When an O atom (bonded to 1 In, 1 Ga and 1 Zn; 3.17 Å from the defect) at an O vacancy (charge +2; the missing O was bonded to 1 In and 2 Ga; nearest metals In at 2.5 Å, Ga at 2.6 Å, Ga at 2.8 Å, Zn at 3.3 Å and Zn at 3.3 Å) in amorphous InGaZnO4 of low density (4.75 g/cm³) is calculated with r2SCAN (remark: such values missed their lab check; a learned potential made the glass), the oxygen-17 quadrupolar coupling C_Q is 5.81 MHz and the EFG asymmetry parameter η is 0.32.